formula & space group & method & near-Fermi-level density of states (DOS, window half-width ≈ 0.4 eV) [states/eV per atom] \\
\hline
Ta2AlC MAX phase & P63/mmc & r2SCAN+SOC & 0.301 \\